Simulation summary

With DFT-r2SCAN, we obtain for MgBe2Al2N4 in P-3m1 a bulk elastic modulus of 197 GPa.
Calculations on BiTeOF7 in P-1 with DFT-HSE06 yield a calculated minimum vertical gap between the valence and conduction bands of 5.29 eV, a calculated Eg^SOC of 5.10 eV, a calculated density of 4.06 g/cm³ and an energy above the convex hull of competing phases of 21 meV atom⁻¹.
Calculations on H8Si9C4O15F6 in P1 with DFT-r2SCAN yield a mean atomic volume of 13.3 Å3/atom.
With DFT-HSE06, we obtain for Y6PtCl10 in P-1 a calculated bandgap of 1.11 eV.
Calculations on Sr16Hf15TeO48 in P1 with r2SCAN0 yield a mean atomic volume of 13.6 Å3/atom.
Calculations on CuZn2AlS4 in Pmn21 with DFT-HSE06 yield a calculated minimum vertical gap between the valence and conduction bands of 3.22 eV.
Calculations on Zn3Ni2F14 in R-3 with r2SCAN+rVV10 yield a formation energy from the elements of -2.08 eV per atom.
Calculations on Sr2Ga2Ge2O in P63/mmc with r2SCAN+rVV10 yield a rigidity modulus of 46 GPa and a Young's modulus E of 110 GPa.
With DFT-r2SCAN, we obtain for Ni3Pd2 in R-3m a mean atomic volume of 12.6 Å3/atom.
Calculations on MgTe in Fm-3m with DFT-r2SCAN yield a rigidity modulus of 34 GPa and a Young's modulus E of 83 GPa.
Calculations on AuNb29N50 in Amm2 with DFT-r2SCAN yield a calculated density of 5.75 g/cm³, an energy above the convex hull of competing phases of 98 meV atom⁻¹, an atomisation energy per atom of 6.29 eV per atom and a density of states at the Fermi energy of 0.25 per eV per atom.
Calculations on ordered Cs0.5Na0.5Si in I41/acd with G0W0@r2SCAN yield a calculated Eg (G0W0) of 1.82 eV.
Calculations on the (211) inverse spinel CoGa2O4 surface in Imma with DFT-r2SCAN yield a surface energy per unit area of 1.52 J/m^2.
With r2SCAN+rVV10, we obtain for CsHf12In3Bi3 in Amm2 a magnetic moment per atom of 0.00 μ_B/atom.
Calculations on TbIrSe3 in Cmcm with the study of doping limits (r2SCAN+rVV10, against HSE06's band edges) yield an n-type Fermi-level pinning position below the conduction band edge of -0.20 eV and an EF − EV at the p-type doping limit of -0.90 eV.
Calculations on ZrMo3N6 in Pmn21 with DFT-r2SCAN yield a formation energy from the elements of -0.87 eV per atom.